Calculated properties

formula  space group  case  functional  result
luzonite-type Ga0.75Al0.25As  -  Cr substituting for Al (CrAl), alloy with an ordered atomic arrangement  r2SCAN  minimum Cr–As interatomic distance in charge state -2 2.47 Å; Cr off-site displacement, q = -2 0.00 Å
InAl3As4  P-43m  interstitial Cr, an ordered alloy  DD-RSH-CAM  minimum Cr–As interatomic distance in charge state +2 2.54 Å; minimum Cr–As interatomic distance in charge state +1 2.60 Å; minimum Cr–As interatomic distance in charge state 0 2.59 Å